{"formula": "tetragonal FeZn", "sg": "#129", "xc": "r²SCAN", "magnetic moment per atom [μB/atom]": 0.00}
{"formula": "cubic Be4RuTa", "sg": "#216", "xc": "r²SCAN", "magnetic moment per atom [μB/atom]": 0.00}